Task: estimate the r²SCAN + SOC result for NaCuIn$_2$S$_4$ (I$\bar{4}$, no. 82).
Answer: spin-orbit-induced spin splitting in the valence band 2 meV, linear-in-k valence-band spin-splitting parameter 0.07 eV Å, CB spin splitting 0.00 meV and CB spin-splitting coefficient α 0.06 eV Å

Q: What does r²SCAN + SOC give for Ba$_2$SrGa$_2$O$_6$ (I4/mmm, no. 139)?
A: The spin-orbit-induced spin splitting in the valence band is 0.00 meV, the linear-in-k valence-band spin-splitting parameter is 0.00 eV Å, the CB spin splitting is 0.00 meV and the CB spin-splitting coefficient α is 0.00 eV Å.

Task: estimate the r²SCAN + SOC result for LiBaIrF$_6$ (P312, no. 149).
Answer: spin-orbit-induced spin splitting in the valence band 82 meV and CB spin splitting 52 meV

Task: estimate the r²SCAN + SOC result for Tl$_2$Ag$_2$TiSe$_4$ (C222, no. 21).
Answer: spin-orbit-induced spin splitting in the valence band 15 meV, CB spin splitting 140 meV and CB spin-splitting coefficient α 0.54 eV Å

Q: What does r²SCAN + SOC give for KHSi2O5 (Pnma)?
A: The spin-orbit-induced spin splitting in the valence band is 0.00 meV, the linear-in-k valence-band spin-splitting parameter is 0.00 eV Å, the CB spin splitting is 0.00 meV and the CB spin-splitting coefficient α is 0.00 eV Å.

Q: What does r²SCAN + SOC give for ordered Cs$_{0.4}$Na$_{0.6}$Br (C2/m, no. 12)?
A: The spin-orbit-induced spin splitting in the valence band is 0.00 meV, the linear-in-k valence-band spin-splitting parameter is 0.00 eV Å, the CB spin splitting is 0.00 meV and the CB spin-splitting coefficient α is 0.00 eV Å.

Task: estimate the r²SCAN + SOC result for CaAlPO (Pmc2$_1$, no. 26).
Answer: spin-orbit-induced spin splitting in the valence band 23 meV and CB spin splitting 0.00 meV

Q: What does r²SCAN + SOC give for Cs3Rb2InBr6 (C2/m)?
A: The spin-orbit-induced spin splitting in the valence band is 0.00 meV, the linear-in-k valence-band spin-splitting parameter is 0.00 eV Å, the CB spin splitting is 0.00 meV and the CB spin-splitting coefficient α is 0.00 eV Å.

Task: estimate the r²SCAN + SOC result for ordered La$_2$Se$_{0.5}$S$_{2.5}$ (Immm, no. 71).
Answer: spin-orbit-induced spin splitting in the valence band 0.00 meV, linear-in-k valence-band spin-splitting parameter 0.00 eV Å, CB spin splitting 0.00 meV and CB spin-splitting coefficient α 0.00 eV Å

Task: estimate the r²SCAN + SOC result for columbite magnesium niobate.
Answer: spin-orbit-induced spin splitting in the valence band 0.00 meV, linear-in-k valence-band spin-splitting parameter 0.00 eV Å, CB spin splitting 0.00 meV and CB spin-splitting coefficient α 0.00 eV Å

Q: What does r²SCAN + SOC give for AlAsS$_4$ (I222, no. 23)?
A: The spin-orbit-induced spin splitting in the valence band is 3 meV and the CB spin splitting is 0.00 meV.

Task: estimate the r²SCAN + SOC result for LaAsP4 (P21/m).
Answer: spin-orbit-induced spin splitting in the valence band 0.00 meV, linear-in-k valence-band spin-splitting parameter 0.00 eV Å, CB spin splitting 0.00 meV and CB spin-splitting coefficient α 0.00 eV Å

Task: estimate the r²SCAN + SOC result for Cu$_4$Mo$_5$O$_{17}$ (P$\bar{1}$, no. 2).
Answer: spin-orbit-induced spin splitting in the valence band 0.00 meV, linear-in-k valence-band spin-splitting parameter 0.00 eV Å, CB spin splitting 0.00 meV and CB spin-splitting coefficient α 0.00 eV Å

Q: What does r²SCAN + SOC give for Rb$_3$LiTh$_2$S$_6$ (C2/m, no. 12)?
A: The spin-orbit-induced spin splitting in the valence band is 0.00 meV, the linear-in-k valence-band spin-splitting parameter is 0.00 eV Å, the CB spin splitting is 0.00 meV and the CB spin-splitting coefficient α is 0.00 eV Å.

Q: What does r²SCAN + SOC give for Na$_2$TlAlF$_6$ (R3, no. 146)?
A: The spin-orbit-induced spin splitting in the valence band is 6 meV, the CB spin splitting is 19 meV and the CB spin-splitting coefficient α is 0.24 eV Å.

Q: What does r²SCAN + SOC give for TlBSe$_3$ (Cc, no. 9)?
A: The spin-orbit-induced spin splitting in the valence band is 0.00 meV and the CB spin splitting is 33 meV.

Q: What does r²SCAN + SOC give for ordered Rb$_{0.25}$K$_{0.75}$Cl (Pm$\bar{3}$m, no. 221)?
A: The spin-orbit-induced spin splitting in the valence band is 0.00 meV, the linear-in-k valence-band spin-splitting parameter is 0.00 eV Å, the CB spin splitting is 0.00 meV and the CB spin-splitting coefficient α is 0.00 eV Å.

Task: estimate the r²SCAN + SOC result for Cs3PbIn3Br8 (R-3m).
Answer: spin-orbit-induced spin splitting in the valence band 0.00 meV, linear-in-k valence-band spin-splitting parameter 0.00 eV Å, CB spin splitting 0.00 meV and CB spin-splitting coefficient α 0.00 eV Å

Q: What does r²SCAN + SOC give for Rb2SnTeS2 (C2/m)?
A: The spin-orbit-induced spin splitting in the valence band is 0.00 meV, the linear-in-k valence-band spin-splitting parameter is 0.00 eV Å, the CB spin splitting is 0.00 meV and the CB spin-splitting coefficient α is 0.00 eV Å.

Task: estimate the r²SCAN + SOC result for InSbBr$_6$ (C2, no. 5).
Answer: spin-orbit-induced spin splitting in the valence band 36 meV and CB spin splitting 110 meV

Task: estimate the r²SCAN + SOC result for Ga$_2$ZrCl$_6$ (P2$_1$/c, no. 14).
Answer: spin-orbit-induced spin splitting in the valence band 0.00 meV, linear-in-k valence-band spin-splitting parameter 0.00 eV Å, CB spin splitting 0.00 meV and CB spin-splitting coefficient α 0.00 eV Å

Q: What does r²SCAN + SOC give for RbKTl$_2$I$_4$ (P2/m, no. 10)?
A: The spin-orbit-induced spin splitting in the valence band is 0.00 meV, the linear-in-k valence-band spin-splitting parameter is 0.00 eV Å, the CB spin splitting is 0.00 meV and the CB spin-splitting coefficient α is 0.00 eV Å.

Task: estimate the r²SCAN + SOC result for Fr$_2$LiTlF$_6$ (Fm$\bar{3}$m, no. 225).
Answer: spin-orbit-induced spin splitting in the valence band 0.00 meV, linear-in-k valence-band spin-splitting parameter 0.00 eV Å, CB spin splitting 0.00 meV and CB spin-splitting coefficient α 0.00 eV Å

Task: estimate the r²SCAN + SOC result for Cs$_2$Li$_3$GaO$_4$ (Ibam, no. 72).
Answer: spin-orbit-induced spin splitting in the valence band 0.00 meV, linear-in-k valence-band spin-splitting parameter 0.00 eV Å, CB spin splitting 0.00 meV and CB spin-splitting coefficient α 0.00 eV Å